MoCl4* dissociation to MoCl3* + Cl* on H/Mo(110) with 10.7 H atoms/nm², 1.12 nm² of surface per periodic cell
functional: harmonic transition-state theory on RPBE//rev-vdW-DF2
remark: it may split as it lands; may be too fast, as any rise to the separated fragments isn't counted
log10 of the forward rate constant in s⁻¹ at 200 °C: 9.9
log10 of the forward rate constant in s⁻¹ at 300 °C: 10.4
log10 of the forward rate constant in s⁻¹ at 400 °C: 10.7

amorphous HfO2 with 6.7 OH per nm², reaction O-H* + Ru(tmm)(CO)3 → O-Ru(CO)3(tmm·H)* (Ru(tmm)(CO)3 = tricarbonyl(trimethylenemethane)ruthenium) at a full inhibitor layer of aniline (bound by aniline + OH* → C6H6N* + H2O; 4.2 per nm²), less one molecule per cell,, 1.19 nm² cell
functional: r2SCAN+rVV10
remark: one patch of a glass that a learned potential made
transition-state H–C distance (reacting atoms): 1.51 Å
transition-state Ru–O distance (reacting atoms): 2.35 Å
transition-state O–H distance (reacting atoms): 1.16 Å
transition-state Ru–C distance (reacting atoms): 3.13 Å

molybdenum phosphide (MoP) (space group P-6m2), brittle cleavage parallel to the (0001) crystallographic plane, WC structure, stepped cut, in-plane cell dimensions 3.24 Å × 5.60 Å
functional: DFT (r2SCAN)
remark: not checked against measurements
Griffith work of fracture after relaxation (both fracture surfaces together, lowest-energy structure identified by r2SCAN): 5.10 J/m²

cubic perovskite BaNbO3, structure optimized with r2SCAN
functional: hybrid DFT (HSE06)
ballistic conductance per unit area across the (001) plane: 0.437 ×10¹⁵ S/m²
ballistic conductance per unit area across the (110) plane: 0.500 ×10¹⁵ S/m²
ballistic conductance per unit area across the (111) plane: 0.513 ×10¹⁵ S/m²

isolated neutral Li–Br atom pair, most stable electronic state found
functional: scalar-relativistic r2SCAN
HOMO energy at 0.35 Å: -3.09 eV
HOMO energy at 0.4 Å: -3.18 eV
HOMO energy at 0.45 Å: -3.51 eV
HOMO energy at 0.5 Å: -3.95 eV
HOMO energy at 0.6 Å: -4.43 eV
HOMO energy at 0.7 Å: -4.50 eV

rocksalt-structured Al0.83Sc0.17N with substitutional La at a cation fraction of 4.17%, zero external stress, random alloy modelled by one Al38Sc8La2N48 SQS
functional: HSE06 on r2SCAN+rVV10 geometries
remark: this method missed its lab check
theoretical band gap (counting any defect levels): 2.86 eV

a-InGaZnO (In:Ga:Zn = 1:1:2), O atom (bonded to 2 Ga and 1 Zn; 2.76 Å from the defect) at interstitial H (charge -1; as H on metal; nearest metals Zn at 1.7 Å, Zn at 1.7 Å, Ga at 2.5 Å, Zn at 3.0 Å and Ga at 3.2 Å)
functional: LAK on r2SCAN geometries
remark: such values missed their lab check; a learned potential made the glass; usually not the lowest form at this charge
¹⁷O NMR quadrupolar coupling parameter C_Q: 4.71 MHz

the reaction Ni(CH2CHCH2)* → Ni(CH2CHCH)* + H* on Al/Ni-terminated NiAl(110) precovered with 6.4 Al(CH3) per nm², 0.94 nm² cell
functional: harmonic transition-state theory on r2SCAN+rVV10//rev-vdW-DF2
remark: the same calculation in rev-vdW-DF2 missed its lab check on clean surfaces' barriers; the layer rearranges into a higher form than its reference, and a lower one may exist; an adsorbed state may be short-lived
300 °C reverse rate constant per site at unit coverages, log10(k/s⁻¹): 12.5